Computed values

r²SCAN predicts that an O atom (bonded to 3 In and 1 Ga at 1.84 to 2.54 Å) in amorphous InGaZnO4 of low density (5.24 g/cm³) (defect-free, quenched sample 8) (remark: such values missed their lab check; a learned potential made the glass) has an oxygen-17 quadrupolar coupling C_Q of -2.60 MHz and an EFG asymmetry parameter η of 0.73.

HSE06 on r²SCAN geometries predicts that an O atom (of a hydroxyl; neighbours Zn at 1.99 Å (which has 4 O), In at 2.23 Å (6 O), In at 2.35 Å (7 O); H at 0.969 Å; 0.97 Å from the defect) at interstitial H (charge -1; as a hydroxyl; nearest metals Zn at 2.3 Å, In at 2.6 Å, In at 2.7 Å, In at 3.0 Å and In at 3.0 Å) in amorphous In-Ga-Zn-O (In:Ga:Zn = 2:1:1) (remark: such values missed their lab check; a learned potential made the glass; it may ionize in a larger cell; metals trap two of the electrons, and in HSE06 such forms are almost never as stable as charge +1) has an oxygen-17 quadrupolar coupling C_Q of -6.88 MHz and an EFG asymmetry parameter η of 0.44.